PBEsol ΔSCF on r²SCAN+rVV10 geometries predicts that a surface Hf atom (bonded to 6 O, and to Cl of the adsorbate; 1.1 Å below the adsorbate-free surface's top heavy atom) beside intact adsorbed BCl3 on hydroxylated m-HfO2(001) at a bridging OH coverage of 7.6 nm⁻² (coverage 0.95 per nm²) (remark: its lab check passed, but had no case like this; its calibration, in a metal, may not carry over; less sure for a transition metal in a compound) has a Hf 4f7/2 binding energy (referenced to the vacuum level of the adsorbate-free surface, calibrated to one measured line) of 21.41 eV.